r2SCAN+rVV10 run on Co2AlGe (P4/mmm), V_{Al}^{0}, 32-atom supercell finished: density of states N(E) averaged over approximately EF ± 0.4 eV = 0.448 states/eV per atom
optPBE-vdW run on Au4ZnGe (Fddd) finished: density of states N(E) averaged over approximately EF ± 0.4 eV = 0.364 states/eV per atom
DFT (PBEsol) run on Al5Ge (Cmmm), Al_{Ge}^{0}, 36-atom supercell finished: density of states N(E) averaged over approximately EF ± 0.4 eV = 0.410 states/eV per atom
DFT (PBEsol) run on Pt3Al (P4/mbm), Ga_{Al}, 1 out of 8 finished: density of states N(E) averaged over approximately EF ± 0.4 eV = 0.529 states/eV per atom
hybrid DFT (HSE06) run on trigonal Ti2C (R-3m), P_{C}, 1 out of 12 finished: density of states N(E) averaged over approximately EF ± 0.4 eV = 0.491 states/eV per atom
DFT (LDA) run on CaAu2In (P6_3/mmc) finished: density of states N(E) averaged over approximately EF ± 0.4 eV = 0.389 states/eV per atom
DFT (r2SCAN) run on Sc4PAsBi2 (P2/m), neutral Sc vacancy (next to 2 As, 3 Bi and 1 P), 32-atom cell finished: density of states N(E) averaged over approximately EF ± 0.4 eV = 0.316 states/eV per atom
DFT (PBEsol) run on ordered Hf0.25Ti0.75Ge (Pmmm), Hf_{Ti}^{0} (next to 8 Ge and 4 Ti), 32-atom supercell finished: density of states N(E) averaged over approximately EF ± 0.4 eV = 0.576 states/eV per atom
r2SCAN+rVV10 run on Zr2Ni2Sn (P4_2/mnm) finished: density of states N(E) averaged over approximately EF ± 0.4 eV = 0.509 states/eV per atom
r2SCAN+rVV10 run on Mg3Pd4Al (I4/mmm), Pd_{Mg}^{0} (14-fold site), 32-atom supercell finished: density of states N(E) averaged over approximately EF ± 0.4 eV = 0.358 states/eV per atom
hybrid DFT (HSE06) run on Ru4IrNiAl4 (P4mm), neutral Ir vacancy, 40-atom cell finished: density of states N(E) averaged over approximately EF ± 0.4 eV = 0.541 states/eV per atom
hybrid DFT (HSE06) run on Sc3Ru2Co (C2/m) finished: density of states N(E) averaged over approximately EF ± 0.4 eV = 0.462 states/eV per atom